Calculated properties

ZrB2 [P6/mmm], aluminum diffusion via vacancies, Zr sublattice, paired with V_Zr, rich limits at the elemental references or the onset of spontaneous vacancy formation, other compounds not considered
functional: optB86b-vdW on r²SCAN geometries
remark: the same calculation in r2SCAN missed its lab check; may not be converged with the cell's size; diffusion in real samples may be far faster
diffusion activation energy at the equilibrium vacancy concentration under Zr-rich conditions: 10.26 eV
diffusion activation energy at the equilibrium vacancy concentration under B-rich conditions: 7.11 eV

loss of one Br atom from adsorbed AlBrI2 to the surface, forming AlI2* and Br*, on Al-terminated Al3Ta(110)
functional: optB88-vdW//rev-vdW-DF2
remark: the same calculation in rev-vdW-DF2 missed its lab check
activation barrier relative to the adsorbed reactant: 0.35 eV
TS energy vs. gas-phase reactant: -2.20 eV

2L-WSe2 on 1L-MoSe2 (AbA CaC AcA stacking, lettered from the bottom), atomic planes listed from the bottom, A/B/C for anions, layers strained to share one in-plane unit cell
functional: r²SCAN+rVV10
remark: not checked against measurements
Δn_e transferred upwards from layer 1 to layer 2: -2.59 ×10¹² cm⁻²
Δn_e transferred upwards from layer 2 to layer 3: 0.10 ×10¹² cm⁻²

IrSi [Pnma], substrate-free layer, 0.83 nm thick, parallel to the (100) plane, 9-atomic-layer slab, both surfaces Si-terminated, unrelaxed spacing of 1.00 Å to the subsurface Ir layer, T = 300 K, transport along [001]
functional: RPBE on rescaled r²SCAN geometries
remark: not checked against measurements
ballistic conductance per unit width for a Fermi level shift of -0.2 eV: 7.18 G₀/nm
ballistic conductance per unit width for a Fermi level shift of -0.1 eV: 6.20 G₀/nm
ballistic conductance per unit width for a Fermi level shift of +0.1 eV: 6.09 G₀/nm
ballistic conductance per unit width for a Fermi level shift of +0.2 eV: 6.00 G₀/nm